* GaAs, Ga on the As site paired with an O-on-As substitution, charge state -1, Cs symmetry: RPBE at r2SCAN's lattice mean bond length d_O–Ga from the defect O to its 3 nearest Ga atoms (64-atom host supercell, 1×1×1 k-mesh) 2.048 angstrom